{"formula": "HgZnS2", "sg": "R3m", "xc": "PBE", "a-axis length [Å]": 4.029, "c-axis lattice parameter [Å]": 19.99}
{"formula": "RbKCu2O4", "sg": "Amm2", "case": "(010) surface, 7.0 Å film", "xc": "PBEsol", "surface formation energy [J m⁻²]": 0.25}
{"formula": "rhombohedral ordered PbS0.5Se0.5", "sg": "R-3m, #166", "xc": "PBE", "a-axis length [Å]": 4.322, "c-axis lattice parameter [Å]": 21.18, "crystallographic density D_x [g/cm³]": 7.642, "mean distance to the closest neighbouring atom [Å]": 3.037, "smallest interatomic separation [Å]": 3.018}
{"formula": "orthorhombic HfSnO4", "sg": "Cmmm, #65", "case": "neutral vacant O site (next to 1 Hf and 2 Sn), 24-atom cell, from the pure elements", "xc": "PBE", "formation energy [eV]": 4.19}
{"formula": "CuPt-ordered In0.5Ga0.5As(11-20)", "case": "4.2 Å film", "xc": "MS2", "remark": "doubtful: it includes the strain energy of another functional's geometry", "surface formation energy [J m⁻²]": 0.48}
{"formula": "orthorhombic SnScSbS4", "sg": "F222, #22", "xc": "HSEsol", "calculated energy gap [eV]": 0.35}
{"formula": "tetragonal ordered Ge0.5Si2.5N4", "sg": "I-4, #82", "case": "neutral vacant N site (next to 3 Si), 28-atom cell", "xc": "PBEsol", "mean outward NN displacement Δr around the defect [Å]": -0.059, "displacement d_max of the most displaced host atom [Å]": 0.189}
{"formula": "trigonal ordered Cd0.75Hg0.25S0.25Te0.75", "sg": "P3m1, #156", "case": "neutral S-on-Hg antisite defect, 32-atom cell", "xc": "PBEsol", "mean outward NN displacement Δr around the defect [Å]": -0.018, "displacement d_max of the most displaced host atom [Å]": 0.271}
{"formula": "rhombohedral Al2NP(11-20)", "sg": "R3m, #160", "case": "5.2 Å film", "xc": "PBEsol", "calculated energy gap [eV]": 0.80}
{"formula": "rhombohedral BaHfN2(11-20)", "sg": "R3m, #160", "case": "3.6 Å film", "xc": "optB88-vdW", "E_vac − E_VBM [eV]": 2.68}
{"formula": "FeGe2", "sg": "I4/mcm", "case": "(101) surface, 9.4 Å film", "xc": "PBE", "remark": "not the ground state; doubtful: it includes the strain energy of another functional's geometry", "surface formation energy [J m⁻²]": 0.96}
{"formula": "ZrRuN2", "sg": "R-3m", "case": "(11-20) surface, 8.3 Å film", "xc": "CHGNet 0.3.0 (machine-learned potential)", "surface formation energy [J m⁻²]": 0.40}
{"formula": "orthorhombic Nb3CN2(0 0 1)", "sg": "Immm, #71", "case": "14.1 Å film", "xc": "PBE", "work function φ [eV]": 3.33}
{"formula": "TlF-I", "case": "atomically thin sheet, 2 layers", "xc": "PBE", "electron effective mass [m₀]": 0.41}
{"formula": "AsSbCl3I3", "sg": "P3", "case": "sheet, 1 layer", "xc": "PBE+D3(BJ)", "calculated E_g^dir [eV]": 2.608}
{"formula": "orthorhombic HfSiO4(1 0 0)", "sg": "Pmn21, #31", "case": "8.9 Å film", "xc": "revPBE", "remark": "doubtful: it includes the strain energy of another functional's geometry", "surface formation energy [J m⁻²]": 0.70}
{"formula": "monoclinic ordered Hf0.5Ti0.5O2(0 1 0)", "sg": "P21/m, #11", "case": "7.3 Å film", "xc": "PBE", "surface formation energy [J m⁻²]": 0.48}
{"formula": "Fe3Co2Al", "sg": "P4/mmm", "xc": "MACE-MPA-0 (machine-learned potential)", "bulk modulus B [GPa]": 165}
{"formula": "monoclinic Al6As5P(0 1 0)", "sg": "Cm, #8", "case": "18.1 Å film", "xc": "HSE06@PBE", "calculated E_g^dir [eV]": 2.220}
{"formula": "rhombohedral ordered MgTe0.25Se0.75(11-20)", "sg": "R3m, #160", "case": "10.8 Å film", "xc": "PBE", "mean distance to the closest neighbouring atom [Å]": 2.577, "slab thickness d between the centres of the outermost atoms [Å]": 9.631, "smallest interatomic separation [Å]": 2.508}
{"formula": "orthorhombic HfTaCrN3(0 1 0)", "sg": "Imm2, #44", "case": "4.4 Å film", "xc": "PET-OMat-S (machine-learned potential)", "surface formation energy [J m⁻²]": 1.31}
{"formula": "cubic AgSe", "sg": "F-43m, #216", "xc": "MACE-MPA-0 (machine-learned potential)", "E_form [eV/atom]": 0.07}
{"formula": "tetragonal Zr2Si(1 0 1)", "sg": "I4/mcm, #140", "case": "4.1 Å film", "xc": "RPBE", "work function φ [eV]": 3.30}
{"formula": "trigonal GaAl2P3(11-20)", "sg": "P3m1, #156", "case": "3.8 Å film", "xc": "PBEsol", "remark": "doubtful: it includes the strain energy of another functional's geometry", "surface formation energy [J m⁻²]": 0.82}